Computed values

With r2SCAN+rVV10, we obtain for polar orthorhombic (Pca21) HfO2 with Nd on 6.25% of the cation sites and compensating vacancies on 1.56% of the O sites (clamped to the polar phase's (111) plane at -2% biaxial strain, in its own lowest orientation, one quasi-random Hf30Nd2O63 cell) an ECN of Nd of 6.8, an average first-shell bond length of Nd of 2.352 Å, an ECN of Hf of 6.6, an average first-shell bond length of Hf of 2.115 Å, an ECN of O of 3.3 and an average first-shell bond length of O of 2.119 Å.